First-principles data

- KIBr2 (space group R-3m), (11-20)-oriented surface, 7.9 Å film: DFT-HSE06 calculated band gap 2.94 eV
- Rh5NbMg4 (space group P4/mmm): DFT-PBEsol calculated band gap 0.00 eV
- V5Ge (space group Cmmm), (1 0 0)-oriented surface, 6.2 Å film: r2SCAN+D3(BJ)-ATM+SOC calculated band gap 0.00 eV
- Rb5Cl4I (space group C2/m), (1 0 0)-oriented surface, 13.7 Å film: DFT-HSE06 calculated band gap 4.15 eV
- AlGaSrSe4 (space group P4/nbm): DFT-HSE06 calculated band gap 2.76 eV
- wolframite-type NbGaO4: DFT-r2SCAN calculated band gap 3.59 eV
- PtZr4Si (space group P4/mcc), (1 0 1)-oriented surface, 4.2 Å film: HSE12 calculated band gap 0.00 eV
- GaCd2CuS4 (space group Cm), (0 1 0)-oriented surface, 5.8 Å film: DFT-r2SCAN calculated band gap 1.04 eV
- Al2TbGe2 (space group P-3m1): DFT-PBEsol calculated band gap 0.00 eV
- MoW, film, in (100) orientation,, about 8 Å thick, with Ta for the outermost Mo: DFT-HSE06 calculated band gap 0.00 eV
- Mo2NbSe6 (space group Cm): OFR2 calculated band gap 0.00 eV
- GaZnAg2Ca4 (space group R-3m), (11-20)-oriented surface, 7.7 Å film: DFT-PBEsol calculated band gap 0.00 eV
- Cs2Se (space group Fdd2): DFT (LDA) calculated band gap 1.71 eV
- CdBa2B2O6, film, in (100) orientation,, about 8 Å thick, with Ca for the outermost Ba: HSE12s calculated band gap 4.30 eV
- MgF2, (110) film, about 10 Å thick: GW (G₀W₀@PBEsol) (remark: doubtful) calculated band gap 10.80 eV
- CoMn3 (space group Fm-3m), (1 1 0)-oriented surface, 4.0 Å film: DFT-HSE06 calculated band gap 0.00 eV